crystal & space group & case & functional & remark & result \\
\hline
bare (110)-oriented Mo & - & band of the antisymmetric deformation of CH3 bonded to three Mo (mixed with the umbrella of CH3 bonded to three Mo; the lower in wavenumber of 2 such; one mode per cell) at the reacting site after the step NMe2* → NMe* + CH3* (earlier: NMe2 is adsorbed alone), A_cell = 1.1 nm² & r2SCAN+rVV10 & such values missed their lab check in r2SCAN+rVV10; the product may have lower forms & harmonic frequency ω 1295 cm^-1; vibrational wavenumber in the harmonic approximation with hydrogen exchanged for deuterium 951 cm^-1 \\
β-trisilicon tetranitride & - & silver atom occupying a silicon lattice site (AgSi), charge -1, spin 1, about Cs symmetry, nucleus: N with 2 Si at 1.69 Å and 1 Ag at 2.03 Å, 2.03 Å from the atom with the most spin & HSE & - & ¹⁴N Fermi contact hyperfine constant 24.1 MHz; ¹⁴N dipolar HFCC A_dip (A∥ = A_iso + 2A_dip) 7.32 MHz; quadrupolar coupling constant C_Q for nitrogen-14 -2.60 MHz; η_EFG 0.88; ∫(ρ↑ − ρ↓) dV over the atom's Voronoi cell 0.359 electrons; s-orbital spin population in the atom's PAW sphere 0.021 electrons \\
the aqueous cleavage of the Si-O bond of Si(CH3)(OH)2-OSiH3 (a cluster model of a low-k organosilicate) by F⁻ & - & 1 further explicit water, etchant at 1 mol/L, associative path & PBE0-D3(BJ)/SMD//B3LYP-D4 & this method missed its lab check; with so few waters the separated reactants lie too high, so the etchant seems too reactive & G_rel of the reactant complex (RC) at 25 °C, with the infinitely separated reactants set to zero -19.3 kJ/mol; free energy of the Si–F bond-forming transition state TS1 relative to the isolated reactants at 25 °C 18.1 kJ/mol; G(adduct intermediate) − G(separated reactants) at 25 °C 9.8 kJ/mol; relative free energy of TS2 at 25 °C (Si-O cleavage, separated reactants taken as zero) 26.9 kJ/mol; Gibbs free energy of the product complex relative to the separated reactants at 25 °C -6.8 kJ/mol \\
Si self-diffusion along the Σ7 (321)[-111] symmetric tilt grain boundary in diamond-cubic Si & - & q = 0 & GGA-PBEsol & not checked against measurements & vacancy formation energy E_v^f (Si) 0.79 eV; Si self-interstitial formation energy 1.40 eV \\
MgF2(110) & - & ligand transfer F* + Ga(NMe2)3 → NMe2* + GaF(NMe2)2, which hands NMe2 to a top Mg atom (originally bonded to 5 F), A = 1.58 nm² per surface cell & r2SCAN+rVV10 & - & Bader charge of the reacting Mg atom in the activated complex 1.77 e; Bader charge of the reacting F atom in the activated complex -0.85 e; Bader charge of the reacting Ga atom in the activated complex 1.81 e; Bader charge of the reacting N atom in the activated complex -1.24 e \\
O migration (outward) at NiAl(100) (Al termination) & - & from the preferred subsurface site in the top 2.15 Å to the preferred adsorption site, at 1.5 O atoms per nm² & RPBE on rescaled rev-vdW-DF2 geometries & not checked against measurements; run without spin, though it may be magnetic & overall electronic energy barrier (w/o ZPVE) 0.63 eV \\
α-Al2O3 & R-3c & interstitial Au, in its lowest form at each charge & r²SCAN & not checked against measurements & relaxation volume for q = +1, E_F at the VBM 24.5 Å³; V_rel (q = +1, E_F = CBM) 32.4 Å³; gradient of formation energy against tensile biaxial strain, (001) plane, charge +1, p-type limit (E_F at VBM) -389 meV/%; lowest slope of formation energy vs. tensile strain among defect orientations, uniaxial stress along [100], charge +1, Fermi level at the valence band maximum -167 meV/%; upper limit over orientations of the formation energy vs. tensile strain slope, uniaxial stress along [100], charge +1, Fermi energy at the valence band edge -121 meV/% \\
aqueous Si–O cleavage of SiF3-OH by the H3PO4/H3O⁺ pair & - & 1 M pre-complexed etchant, +3 explicit H2O, associative route & PBE0-D3(BJ)/SMD//B3LYP-D4 & this method missed its lab check & Gibbs free energy of the product complex relative to the separated reactants at 25 °C 34.0 kJ/mol \\
H:3C-SiC(001) (2×1 reconstruction) & - & neutral O atom on C's site, lateral cell area of 1.52 nm² & r2SCAN+rVV10 & this method missed its lab check; includes a rearrangement of the surface & segregation energy from layer 8 to layer 2, negative if favorable -0.72 eV; segregation energy from the eighth atomic layer to the fourth atomic layer (between the dimer rows) (negative if favourable) 0.16 eV; segregation energy from the eighth atomic layer to the fourth atomic layer (under a dimer row) (negative if favourable) 0.31 eV; 8th-to-6th-layer segregation energy (negative if favourable) 0.05 eV \\
reaction Ru(Me-amd)2(CO)2* → Ru(CH3NC(CH3)NCH2)(Me-amd)(CO)2* + H* on Ru(0001) precovered with 5.7 NH per nm² & - & 1.59 nm² cell, Me-amd: N,N'-dimethylacetamidinate & r2SCAN+rVV10//rev-vdW-DF2 & the same calculation in rev-vdW-DF2 missed its lab check on clean surfaces' barriers & energy barrier for the surface reaction from the adsorbed initial state 0.45 eV; E_TS relative to the gas-phase reactant -3.66 eV \\
gas-phase protolysis RhCp(CO)2 + CH3C(O)OH → Rh(CH3C(O)O)(CO)2 + CpH & - & - & ωB97X-D3(BJ) & - & bond length r(Rh–C) (reactant 1, reacting bond) 2.23 Å; Mayer bond order (MBO) of the reactive Rh–C bond in the first reactant 1.68; net charge on the Rh atom in reactant 1 by Hirshfeld partitioning 0.21 e; length of the reacting H–O bond in the second reactant 0.97 Å; H-O Mayer BO (reacting bond, reactant 2) 0.95 \\
Zn-substituted tetragonal MoSi2(110) (one Mo site, 4.6 Å below the Mo/Si-terminated surface) & - & - & rev-vdW-DF2 & this method missed its lab check on pure metals & formation energy of substitutional Zn on the Mo site (referenced to the elemental solids) 3.62 eV \\